* monoclinic MnFeB2 (P21/m): r²SCAN formation energy -0.36 eV/atom
* KSbS3 (Amm2): r²SCAN+rVV10 formation energy -0.46 eV/atom
* MnBr2 (Pna21): r²SCAN+U+rVV10 formation energy -1.17 eV/atom; vs measured: MnBr2 (hexagonal, P-3m1): formation enthalpy -384.9 kJ/mol (298 K)
* monoclinic Ra2BaUO6 (P21/c): r²SCAN formation energy -3.23 eV/atom
* Mn2Be17 (C2/m): r²SCAN formation energy -0.06 eV/atom
* hexagonal BaRhTe (P63/mmc): GGA-PBE formation energy -0.90 eV/atom
* rhombohedral MgPtH6 (R-3): r²SCAN formation energy -0.17 eV/atom
* orthorhombic NiVTe2 (Pmna): r²SCAN+rVV10 formation energy -0.41 eV/atom
* orthorhombic V2Cr4GeSe (Pmmm), spin polarisation off: GGA-PBE formation energy -0.10 eV/atom
* trigonal Rb2Ti3F14 (P321): r²SCAN+U formation energy -3.54 eV/atom
* Ba4Fe3O8 (I4/mmm): r²SCAN+U formation energy -2.40 eV/atom
* trigonal LaCrTeO6 (P312): r²SCAN+U formation energy -2.41 eV/atom
* orthorhombic Tl2MnI4 (Cmmm): r²SCAN+U formation energy -0.77 eV/atom
* tetragonal CoNi5Pt2 (P4/mmm): r²SCAN formation energy -0.09 eV/atom
* Li2Pd5F12 (C2/m): r²SCAN formation energy -1.75 eV/atom
* monoclinic La2FeVO6 (P21/c): r²SCAN+U formation energy -3.05 eV/atom